First-principles data

| crystal | symmetry | case | theory | avg. NN distance r$_{NN}$ [Å] | shortest center-to-vertex distance in the S coordination polyhedron [Å] | largest S–ligand distance in the first coordination shell [Å] |
|---|---|---|---|---|---|---|
| TaW$_{2}$MoS$_{8}$ | P3m1 | [1$\bar{1}$00] axis strained by +3%, remaining dimensions unchanged | r2SCAN+D3(BJ) | 2.423 | 2.413 | 2.464 |